First-principles data

Calculations on Al<sub>5</sub>Sr<sub>2</sub>Li<sub>5</sub> (#187) with r²SCAN+rVV10 yield a calculated density of 2.19 g/cm^3, an energy relative to competing phases of 3 meV atom⁻¹, a cohesive energy of the solid of 2.77 eV atom⁻¹ and a DOS at the Fermi level of 0.29 per eV per atom.

With r2SCAN, we obtain for AlCd<sub>2</sub>AgSe<sub>4</sub> (#121) a calculated density of 5.25 g/cm^3, an energy relative to competing phases of -1 meV atom⁻¹ and a cohesive energy of the solid of 3.09 eV atom⁻¹.